Simulation summary

| compound | space group | case | functional | remark | result |
|---|---|---|---|---|---|
| PdN2O6 | - | sheet | HISS | - | ionization potential 9.2 eV |
| LaThPt4Si4 | C2/m | Pt_Si[0] (site 2 of 2), cell size N_atoms = 30 | r2SCAN | - | mean outward relaxation of the nearest neighbours around the defect 0.195 Å; maximum displacement of a host atom from its unrelaxed position 0.244 Å |
| TaCo2Ga | Fm-3m | (110) surface, 6.2 Å film | HSE06 | - | magnetic moment 0.5 μB/atom |
| rubidium hydrosulfide (RbHS) | Cmcm | (100)-oriented surface, slab thickness = 4.9 Å | r2SCAN | - | ionization potential 4.7 eV |
| MgHf3Pd4 | P4/mmm | neutral N interstitial, 32-atom cell, from the pure elements | AM05 | doubtful: it includes the strain energy of another functional's geometry | E_form -2.2 eV |
| WMo3Se5Te3 | Pm | - | r2SCAN+rVV10 | - | a-axis lattice constant 5.867 Å; unit cell dimension b 3.391 Å; lattice parameter c 13.55 Å |
| K3Ag3Os3I2Cl16 | P1 | closely spaced impurity pair | r2SCAN | - | cell spin magnetic moment 6 μ_B; maximum site-projected spin moment 1.278 μ_B |
| MgZn3Sn2O8 | Imm2 | V_Zn[0] (6-fold site), 28-atom cell, chemical potentials of the pure elements | MACE-MPA-0 (machine-learned potential) | - | E_form 4.9 eV |
| V3Ir | Fm-3m | - | HSE06 | - | density of states within about 0.4 eV of the Fermi energy 0.396 states/eV per atom |
| Ti6GaSi | P-6m2 | Ga_Ti[0] (site 1 of 2), cell size N_atoms = 24 | optB88-vdW | - | density of states within about 0.4 eV of the Fermi energy 1.028 states/eV per atom |
| YSeF | P21/m | Sb substituting for Se (site 4 of 4), 1 in 16 | LDA | doubtful: it includes the strain energy of another functional's geometry | ΔE_sub 3.6 eV |
| WTiMo2S8 | Pmm2 | Sc_Mo (site 2 of 2), 1/4 substitution | MS0 | doubtful: it includes the strain energy of another functional's geometry | ΔE_sub -0.8 eV |